intermetallic ScCu4Al (No. 216); DFT-PBEsol; volume: 13.5 Å³ per atom
Mg3ZnSTe3 (R3m); r²SCAN+D3(BJ)-ATM; volume: 29.1 Å³ per atom